r2SCAN+rVV10 gives a freestanding (011)-oriented nonpolar Pbcn HfO₂ thin film with a thickness of 8 cation layers (Miller indices referred to a 4.9 × 5.7 × 5.2 Å cell, 2 H₂O adsorbed per 38 Å² surface cell on each side) (remark: not checked against measurements; sensitive to the arrangement of H) a magnitude of the difference between its faces' vacuum levels of 0.04 eV and a change in ionisation energy from the bare film (from the bulk band edge, mean of both faces) of -0.46 eV.